First-principles data

Compound  Space group  Case  Functional  Remark  Result
N2O8Zn3  P21/c  -  DFT-PBEsol  -  orientationally averaged effective hole mass (harmonic average) 1.762 m_e
SrAl2ZrO6  P4/mmm  at 6 GPa  DFT-PBE  -  orientationally averaged effective hole mass (harmonic average) 0.757 m_e
InLaTe3  P3m1  -  LDA+SOC  -  orientationally averaged effective hole mass (harmonic average) 0.456 m_e
Bi2O6PbZr  Pmm2  -  DFT-r2SCAN  doubtful  orientationally averaged effective hole mass (harmonic average) 1.199 m_e
Ga2MgS2Se2  C2  (001) biaxial strain, ε_∥ = +2.25%, ε_⊥ = 0  DFT-PBEsol  -  orientationally averaged effective hole mass (harmonic average) 0.591 m_e; direction-averaged in-plane stress σ_ip (positive for tension) 1.984 GPa
Na2HCl  R-3m  -  DFT-PBE  -  orientationally averaged effective hole mass (harmonic average) 2.093 m_e; arithmetic mean of the Voigt and Reuss shear moduli 12.40 GPa; Young's modulus (Voigt–Reuss–Hill average) 31.27 GPa; second-order elastic constant C11 37.85 GPa; second-order elastic constant C12 16.26 GPa
Cd2SSe  P3m1  -  GLLB-SC  -  orientationally averaged effective hole mass (harmonic average) 0.387 m_e
K3NaO6Se2  P-3  -  DFT-r2SCAN  -  orientationally averaged effective hole mass (harmonic average) 2.266 m_e
CdI2  -  sheet  DFT (LDA)  -  orientationally averaged effective hole mass (harmonic average) 0.781 m_e; average in-plane Young's modulus Y_2D 28.18 N/m
Cd2MgSe2Te  P3m1  -  DFT-PBEsol  -  orientationally averaged effective hole mass (harmonic average) 0.266 m_e
MoO6W  Amm2  (001) plane strained biaxially by -1.6%  DFT-r2SCAN  doubtful  orientationally averaged effective hole mass (harmonic average) 1.509 m_e
MgSe2Zn  R-3m  under uniaxial strain of +2% in the [0001] direction, other dimensions fixed  DFT-PBE  doubtful: the gap is so narrow that the bands may be inverted  orientationally averaged effective hole mass (harmonic average) 0.592 m_e
Ba4CaO5  I4/mmm  -  DFT-PBE  -  orientationally averaged effective hole mass (harmonic average) 1.097 m_e
Mo2Se3Te  P3m1  (0001) plane strained biaxially by +0.8%  DFT (LDA)  -  orientationally averaged effective hole mass (harmonic average) 1.095 m_e
Ge4S2SeTe  Pm  -  rev-vdW-DF2  -  orientationally averaged effective hole mass (harmonic average) 0.290 m_e
BiCl6K2Rb  Fm-3m  -  DFT (LDA)  -  orientationally averaged effective hole mass (harmonic average) 0.977 m_e
CsLiNb2O6  P4/mmm  -  DFT-PBE  doubtful  orientationally averaged effective hole mass (harmonic average) 0.991 m_e
GeO8Si3  C2/m  -  r2SCAN+D3(BJ)  -  orientationally averaged effective hole mass (harmonic average) 1.305 m_e
HfZr3O8  Pmm2  +2.4% biaxial strain in the (100) plane  DFT-PBEsol  -  orientationally averaged effective hole mass (harmonic average) 1.226 m_e; strain energy E_s 10.31 meV/atom; direction-averaged in-plane stress σ_ip (positive for tension) 6.135 GPa
Al2As3Ga  I-4m2  -  DFT-PBE  -  orientationally averaged effective hole mass (harmonic average) 0.167 m_e
YTaBr2Cl6  P1  -0.5% uniaxial strain along [001]  DFT-PBE  doubtful  orientationally averaged effective hole mass (harmonic average) 2.349 m_e
GaN2Y  Pmc21  -  DFT-PBEsol  -  orientationally averaged effective hole mass (harmonic average) 1.021 m_e
Br6MgSn  -  2D form  LDA+U  -  orientationally averaged effective hole mass (harmonic average) 0.939 m_e
Sc3In3GaN7  R3m  +0.75% biaxial strain in the (0001) plane  SCAN  -  orientationally averaged effective hole mass (harmonic average) 0.486 m_e
HInO2  Pmn21  -  DFT-PBEsol  doubtful  orientationally averaged effective hole mass (harmonic average) 1.788 m_e
MgZnSSe  P3m1  +2.4% biaxial strain in the (0001) plane, other dimensions held  GLLB-SC  -  orientationally averaged effective hole mass (harmonic average) 0.409 m_e
cubic perovskite BaO3Sn  -  -0.5% axial strain in the [001] direction  GLLB-SC  doubtful  orientationally averaged effective hole mass (harmonic average) 1.294 m_e
GaInO6Sc2  R3  -  DFT-r2SCAN  doubtful  orientationally averaged effective hole mass (harmonic average) 2.233 m_e
AsK4PZn  R3m  under uniaxial strain of +3% in the [11-20] direction, other dimensions fixed  DFT-PBEsol  doubtful  orientationally averaged effective hole mass (harmonic average) 2.147 m_e
beta-N4Si3  -  under uniaxial strain of +3.6% in the [1-100] direction, other dimensions fixed  DFT-PBE  -  orientationally averaged effective hole mass (harmonic average) 1.124 m_e; strain energy E_s 16.79 meV/atom; σ (uniaxial, tension positive) 14.00 GPa
Sr2HfSnO6  C2/m  -  optB88-vdW  doubtful  orientationally averaged effective hole mass (harmonic average) 2.165 m_e
CrO12TeW2  Imm2  -  DFT-PBEsol  doubtful  orientationally averaged effective hole mass (harmonic average) 2.433 m_e